| crystal | space group | case | method | remark | result |
|---|---|---|---|---|---|
| cubic Cu2MgMn3O8 | No. 212 | - | DFT (r2SCAN) | - | on-site magnetic moment m_Cu -0.11 Bohr magnetons; on-site magnetic moment m_Mn 2.64 Bohr magnetons |
| α-quartz SiO2 | - | C_Si-S_O associate | DFT (r2SCAN) | C_Si–S_O(-2) can rearrange into a lower defect; some electrons of C_Si–S_O(-2) may be the host's own; C_Si–S_O can rearrange into a lower defect; the host may rearrange around C_Si–S_O(-2) | charge-state transition level (-/2-) referenced to the VBM 6.36 eV |